Calculated properties

bare Cu(100), surface Cu atom (bonded to 8 Cu, and to Cl of the adsorbate; 0.1 Å above the adsorbate-free surface's top heavy atom; one of 3 alike) beside reacted SiHCl3 (split into Cl2HSi (on Cu) and Cl (on Cu)), coverage 0.99 per nm²
functional: r2SCAN ΔSCF on r2SCAN+rVV10 geometries
remark: its lab check passed, but had no case like this; other products may be lower
binding energy of the Cu 2p3/2 photoemission line (zero at the Fermi level, calibrated using one measured line): 932.50 eV
Cu 2p3/2 binding energy shift relative to the substrate peak: -0.31 eV
initial-state contribution to the Cu 2p3/2 core-level shift relative to the substrate peak: -0.59 eV
core-hole screening contribution to the Cu 2p3/2 BE shift relative to the substrate signal: 0.28 eV